First-principles data

With DFT-r2SCAN, we obtain for a substitutional Y impurity (Y_{Si}) in Si (net charge -1, off-centre Y in the optimised geometry) (remark: rough, as an atom is too loosely held to be harmonic) an Y–Si bond-stretching force constant k (3 closest Si among the neighbours of Y and of its original site) of 5.8 eV/Å² and a k_stretch(Y–Si) for the 4th closest Si to Y among those adjacent to it or to its initial site of 4.6 eV/Å².